Calculated properties

NbNi₆Si in P6̄m2, #187
functional: SCAN+rVV10
remark: doubtful: it includes the strain energy of another functional's geometry
formation energy per atom: -0.3 eV atom⁻¹

NbVO₅ in Ama2, #40
functional: r²SCAN
remark: doubtful: the cells may differ in a second way, such as a distortion that only some of them made, so their differences needn't come from the stated change
highest Gamma-point phonon wavenumber of the calculated cell: 1053 cm⁻¹

Ti₆Nb₂VZn₃ in Cmmm, #65, (001) plane strained biaxially by +1.2%
functional: HSE06
calculated bandgap: 0.0 eV

Al₄BiAsSb₂ in R3m, #160
functional: r²SCAN
calculated density: 4.643 g/cm^3
⟨dNN⟩: 2.606 Å
lattice parameter a: 4.313 Å
c lattice constant: 42.32 Å
average Bi-site bond length (4 nearest neighbors): 2.701 Å